At the perturbation theory (r2SCAN) level, ZnSiAsP (I212121) shows an AMSET input high-frequency relative permittivity of 10.2.

At the perturbation theory (r2SCAN) level, Sr2AuSb (Fm-3m) (temperature: 300, bands: hse06, carriers: electrons, doping: 19) shows an AMSET input high-frequency relative permittivity of 18.6.

According to perturbation theory (r2SCAN), ordered Mg0.125Cd0.875Te2 (P-4) has an AMSET input high-frequency relative permittivity of 9.7.

At the perturbation theory (r2SCAN) level, Y3Au3Bi4 (I-43d) (temperature: 300, bands: hse06, carriers: holes, doping: 19) shows an AMSET input high-frequency relative permittivity of 29.8.

At the perturbation theory (r2SCAN+U) level, Cd2NiO4 (P4122) (temperature: 600, bands: hse06, carriers: holes, doping: 19) shows an AMSET input high-frequency relative permittivity of 8.1.

At the perturbation theory (r2SCAN) level, Ag2BeGeTe4 (I-4) (temperature: 600, bands: hse06, carriers: electrons, doping: 19) shows an AMSET input high-frequency relative permittivity of 11.3.

According to perturbation theory (r2SCAN), NaMo2O4 (P-1) (temperature: 900, bands: hse06, carriers: electrons, doping: 19) has an AMSET input high-frequency relative permittivity of 15.8.

According to perturbation theory (r2SCAN), CsKIn2Sb8 (Pmn21) has an AMSET input high-frequency relative permittivity of 10.7.

According to perturbation theory (r2SCAN), InTe (indium monotelluride) (P63/mmc) (temperature: 600, bands: hse06, carriers: holes, doping: 19) has an AMSET input high-frequency relative permittivity of 8.3.

At the perturbation theory (r2SCAN) level, GeSiBr (P-3m1) (temperature: 300, bands: hse06, carriers: electrons, doping: 19) shows an AMSET input high-frequency relative permittivity of 7.5.

According to perturbation theory (r2SCAN), Sc3Au3Sb4 (I-43d) (temperature: 300, bands: hse06, carriers: holes, doping: 19) has an AMSET input high-frequency relative permittivity of 28.0.

According to perturbation theory (r2SCAN), CuGa3As2Te2 (P-4m2) has an AMSET input high-frequency relative permittivity of 12.2.

According to perturbation theory (r2SCAN), BaB2Se6 (Cmce) (temperature: 300, bands: hse06, carriers: holes, doping: 19) has an AMSET input high-frequency relative permittivity of 5.9.

At the perturbation theory (r2SCAN) level, hexagonal GST124 (R-3m) (temperature: 600, bands: hse06, carriers: holes, doping: 19) shows an AMSET input high-frequency relative permittivity of 42.8.

At the perturbation theory (r2SCAN) level, Cu3Au3Ta2Te8 (R3m) (temperature: 900, bands: hse06, carriers: electrons, doping: 19) shows an AMSET input high-frequency relative permittivity of 9.4.

According to perturbation theory (r2SCAN), Ba2YMgSb3 (P63/mmc) (temperature: 600, bands: hse06, carriers: electrons, doping: 19) has an AMSET input high-frequency relative permittivity of 11.8.

At the perturbation theory (r2SCAN) level, ordered CdSb0.5As0.5 (Pca21) shows an AMSET input high-frequency relative permittivity of 19.6.

According to perturbation theory (r2SCAN), KNaGa2BiSb7 (Pmn21) (temperature: 600, bands: hse06, carriers: electrons, doping: 19) has an AMSET input high-frequency relative permittivity of 13.7.

At the perturbation theory (r2SCAN) level, TlInSeS (R3m) (temperature: 300, bands: hse06, carriers: electrons, doping: 19) shows an AMSET input high-frequency relative permittivity of 9.9.

According to perturbation theory (r2SCAN), ZnCo2Se4 (Fd-3m) (temperature: 600, bands: hse06, carriers: electrons, doping: 19) has an AMSET input high-frequency relative permittivity of 14.7.

At the perturbation theory (r2SCAN) level, AgGaO2 (Pna21) shows an AMSET input high-frequency relative permittivity of 4.8.

At the perturbation theory (r2SCAN) level, CdAs2 (Aea2) (temperature: 300, bands: hse06, carriers: holes, doping: 19) shows an AMSET input high-frequency relative permittivity of 10.6.

According to perturbation theory (r2SCAN), ordered Sn0.5Ge0.5Te (R3m) has an AMSET input high-frequency relative permittivity of 17.0.

According to perturbation theory (r2SCAN), MgHgSi2As4 (I-4) has an AMSET input high-frequency relative permittivity of 11.5.